Crystal & Case & Functional & Remark & Result \\
\hline
SiO$_{2}$/4H-SiC(11$\bar{2}$0) & Si atom (bonded to 4 C at 1.87 to 1.95 Å; 3.0 Å from the defect's centre; 3.8 Å into the 4H-SiC from the interface) at a Si vacancy (charge -1; spin moment 1 μB; 2.2 Å into the 4H-SiC from the interface) in a stack & PBEsol ΔSCF on HSE06 geometries & atoms' shifts narrowly missed their lab check; one small model of the interface; the mean of any spin-split line; includes a wider rearrangement of the stack; atoms move off their sites; the frozen core made Si's shifts 12% too large in test molecules & Si 2p core-level shift relative to the mean binding energy inside defect-free 4H-SiC -0.31 eV \\
polar o-HfO$_{2}$ with 6.25% of the cations replaced by Sc and 1.56% of the O sites left vacant as compensation & in-plane lattice fixed to the polar phase's (111) plane at +1% biaxial strain, most stable orientation of this phase, one Hf$_{30}$Sc$_{2}$O$_{63}$ special quasirandom structure & r²SCAN+rVV10 & - & volume per cation site 33.52 Å3; in-plane film stress, averaged over the two in-plane directions (tensile > 0) 3.7 GPa \\